formula	space group	system	method	mean atomic volume [Å³/atom]
SnSi6C7	#160	+1% isotropic strain within the (0001) plane	DFT-PBEsol	11.3